Simulation summary

formula & space group & system & method & mean atomic volume [Å^3/atom] \\
\hline
MgGe2Se5 & Pnma, #62 & - & r2SCAN+rVV10 & 26.2 \\
ScZr2Nb2Sn2Si & Ima2, #46 & - & r2SCAN & 19.9 \\
CuCo2O3 & P3m1, #156 & - & r2SCAN+U & 10.6 \\
Ta4Cr5B8 & I4/m, #87 & no spin & r2SCAN & 9.9 \\
MgWN2 & P63/mmc & - & r2SCAN & 9.7 \\
TlAuSe2 & P4/mbm, #127 & - & optB86b-vdW & 26.8 \\
Ru3H & P6322, #182 & - & r2SCAN & 10.7 \\
Pr4Mn8GeSi3C4 & Pm, #6 & - & r2SCAN & 15.7 \\